Crystal  System  Method  Remark  Frequency of the a-polarised soft phonon [cm-1]  Soft-mode frequency along the b axis [cm-1]  Soft phonon frequency for polarization along c [cm-1]  Soft-mode share of the a-axis lattice permittivity  Soft-mode fraction of the ionic dielectric constant along b  Soft-mode dielectric strength normalised to the sum over all polar phonons (E ∥ c)
Sr<sub>3</sub>Ti<sub>2</sub>O<sub>7</sub> (Ruddlesden-Popper)  (001) film clamped to the lattice of SrMoO3, space group Cmc21, the ideal Ruddlesden-Popper cell's axes a ≤ b  GGA-PBEsol  the same calculation in r2SCAN+rVV10 missed its lab check; functionals give different space groups; the cell is polar, so this may be a frozen ferroelectric's response; r2SCAN+rVV10 missed a lab check of how strain shifts anatase's soft mode  84  84  190  0.25  0.25  0.29